Computed values

Task: estimate the CHGNet 0.3.0 (machine-learned potential) result for F₆GaV (space group R-3).
Answer: shear modulus (Hill average) 26.21 GPa, Young's modulus (Hill average) 57.62 GPa, elastic constant C11 52.20 GPa, elastic constant C12 -12.85 GPa, elastic constant C13 26.16 GPa and elastic constant C33 79.20 GPa

Q: What does SevenNet-0+D3(BJ) (machine-learned potential) give for HfSn3S3Se5 (space group P3m1)?
A: The shear modulus (Hill average) is 15.06 GPa, the Young's modulus (Hill average) is 39.15 GPa, the elastic constant C11 is 96.80 GPa, the elastic constant C12 is 37.26 GPa, the elastic constant C13 is 15.01 GPa and the elastic constant C33 is 28.25 GPa.